Simulation summary

Hf2 S4 Se2 Zr1 (C2, monoclinic); rVV10 (remark: doubtful); electron band mass: 0.59 m0
B2 Mg1 S4 (I4/m, tetragonal); r²SCAN+D3(BJ)-ATM; electron band mass: 0.58 m0
At2 Pb1 (R-3m, rhombohedral); LAK; electron band mass: 0.21 m0
BiSb5Se9 (P31m); N12 (remark: doubtful: the gap is so narrow that the bands may be inverted); electron band mass: 0.14 m0
Cu2 Hf1 S4 Tl2 (C2/m, monoclinic); r²SCAN (remark: doubtful); electron band mass: 0.46 m0
Bi4 Mg2 Ni4 Ti1 Zr1 (I-4, tetragonal); r²SCAN (remark: doubtful); electron band mass: 1.18 m0
Mg2Al3GaO8 (R-3m); GGA-PBEsol; electron band mass: 0.35 m0
Nb3Ni5Sb5 (C2); GGA-PBEsol; electron band mass: 0.78 m0
aluminum antimonide (P42/mnm, tetragonal); GGA-PBEsol; electron band mass: 0.22 m0 [measured: AlSb (F-43m): electron mass 0.3 m_e (mean value)]
Ba1 Bi2 O4 (R-3m, rhombohedral), two-dimensional (2D) nanosheet, 3 layers; HISS; electron band mass: 1.29 m0
Hg2 Mg1 Se3 (Cm, monoclinic); HSE; electron band mass: 0.08 m0
F8 Hf1 Sn2 (C2/m, monoclinic), two-dimensional (2D) nanosheet, 1 layer; HISS; electron band mass: 0.89 m0
TiP2O6F2 (P-3m1), sheet, 3 layers; HSE06+D3; electron band mass: 0.98 m0
magnesium iodide (R-3m, rhombohedral), two-dimensional (2D) nanosheet, 1 layer; LDA; electron band mass: 0.39 m0
silver tetrachloroaurate (C2/c, monoclinic), two-dimensional (2D) nanosheet, 1 layer; r²SCAN+D3(BJ); electron band mass: 2.32 m0
Al1 Ga3 La4 O12 (P-1, triclinic); HSE; electron band mass: 0.61 m0
Al1 B2 Ga2 P5 (Cm, monoclinic); MS1; electron band mass: 0.35 m0
As1 N1 O1 Th2 (P2/m, monoclinic); TASK; electron band mass: 0.79 m0
Al1 As4 Ga1 Sc2 (Amm2, orthorhombic); LAK; electron band mass: 0.43 m0
B1 F6 In1 Sr1 (P1, triclinic), two-dimensional (2D) nanosheet, 1 layer; vdW-DF; electron band mass: 0.72 m0
Mg2Al2S5 (C2/m); r²SCAN+D3(BJ) (remark: doubtful); electron band mass: 0.45 m0
Bi2 S3 Sb2 Se3 (Pmc21, orthorhombic), two-dimensional (2D) nanosheet, 2 layers; HSE06+D3(BJ); electron band mass: 0.24 m0
ordered K0.6Na0.4I (Immm, orthorhombic); GGA-PBEsol; electron band mass: 0.30 m0
Ag1 Al1 Se1 Te1 (I212121, orthorhombic); r²SCAN; electron band mass: 0.15 m0
Cl1 H1 O1 Rb2 (P21/m, monoclinic); r²SCAN; electron band mass: 0.44 m0
As1 Ru1 Sb1 (P21/c, monoclinic); r²SCAN; electron band mass: 0.72 m0
Cd1 Hg4 Se2 Te4 Zn1 (C2, monoclinic); r²SCAN; electron band mass: 0.36 m0
Ag1 Al1 Cd2 Se4 (I-42m, tetragonal); LDA; electron band mass: 0.07 m0
C7 Ge2 Hf1 Si4 (Cm, monoclinic); GFN1-xTB (tight binding); electron band mass: 0.72 m0
Al1 As5 Ga2 In2 (I-4m2, tetragonal); GGA-PBEsol (remark: doubtful: the gap is so narrow that the bands may be inverted); electron band mass: 0.02 m0
MgBe2Zn2S5 (R3m); SCAN+rVV10 (remark: doubtful); electron band mass: 0.43 m0
Bi2 Cs2 K2 Li1 Rb1 (R3m, rhombohedral); r²SCAN; electron band mass: 0.15 m0